Calculated properties

| crystal | symmetry | case | method | remark | result |
|---|---|---|---|---|---|
| cubic diindium trioxide | - | tungsten–carbon defect pair (W(In)–C(O)) | DFT (r2SCAN) | a level of C_O–W_In may be missing | (3+/+) charge transition level above the VBM 1.00 eV |
| Ta₂AlC MAX phase | - | (101̄1) facet, outermost layer half a plane of C, subsurface Al | DFT (r2SCAN) | - | surface formation energy 2.51 J m-2 |
| lanthanum pentaphosphide | P2₁/m | (0 1 1) facet, outermost layer P, subsurface P, P and P, from the bulk band edges | hybrid DFT (HSE06) | - | ionization potential 5.04 eV |
| O3-NaRhO₂ | R3̄m | - | r2SCAN with HSE06 band edges | only lower bounds | p-type Fermi-level pinning energy relative to the valence band maximum -2.42 eV; n-type pinning energy below the conduction band minimum 1.08 eV |
| Mn₂CrS₆ | C2/m | - | r2SCAN+rVV10 | - | energy of exfoliation 20.5 meV Å⁻²; E_exf 66 meV/atom; exfoliation energy for a more favorable stacking order 23.1 meV Å⁻²; monolayer DOS at EF 0.26 per eV per atom; work function W of the 2D sheet 6.34 eV |
| Ca2NiGa | R3m | - | r2SCAN+rVV10 | - | calculated band gap energy Eg of the free-standing monolayer 0.00 eV |
| In₃AsP₂ | Cc | hole self-trapping | r2SCAN+rVV10 | no self-trapped carrier was found | energy gain of the trapped state over the delocalized state 0.00 eV |
| BaLu₂O₄ | Fd3̄m | (3 1 1) facet, outermost layer half a plane of Lu, subsurface 2 O, from the bulk band edges | hybrid DFT (HSE06) | - | EA 0.51 eV |